Simulation summary

## Ni3Mg4O8 (I4/mmm), transition: Néel
r2SCAN fit to orders, Monte Carlo results
Néel temperature by the fit to orders: 493 K

## CoLa3 (Pnma)
r²SCAN results
density: 6.60 g/cm³
cohesive energy: 4.15 eV/atom
states at Fermi level: 0.94 per eV per atom